DFT results

1. SiO₂(101) surface in the α-cristobalite phase with a silanol number of 4.9 OH/nm² (single silanols), etch step (*O)3SiF + H2O(g) → (*O)2SiF(OH) + *OH (H2O breaking the Si-O back bond; biaxially strained by +2%), supercell cross-section 1.70 nm²: transition-state theory on HSE06-D3(BJ)//r2SCAN+rVV10 with a ωB97M-V cluster correction (remark: r2SCAN+rVV10 missed its lab check on barriers; a higher saddle may lie on the way) log10 of the rate of crossing the barrier in s⁻¹ (from the gas at 1 Torr, per free site, 25 °C) -15.8, log10 of the rate of crossing the barrier in s⁻¹ (from the gas at 1 Torr, per free site, 250 °C) -8.2, log10 of the rate of crossing the barrier in s⁻¹ (from the gas at 1 Torr, per free site, 600 °C) -3.9, log10 of the rate constant of crossing the barrier in s⁻¹ (from the adsorbed state, 25 °C) -15.5, log10 of the rate constant of crossing the barrier in s⁻¹ (from the adsorbed state, 250 °C) -3.5, log10 of the rate constant of crossing the barrier in s⁻¹ (from the adsorbed state, 600 °C) 2.8
2. HfO2 (Pca21), N on O's site next to Sc on Hf's site, charge +3, spin 1/2, on the O site with 3 Hf at a mean 2.10 Å, about C1 symmetry, nucleus: O with 4 Hf at 2.11 to 2.34 Å, 3.61 Å from the atom with the most spin: r2SCAN on HSE06 geometries (remark: the electron may be partly the host's own) quadrupole coupling eQVzz/h of ¹⁷O 0.97 MHz, net spin on the atom (in its Voronoi cell) 0.010 electrons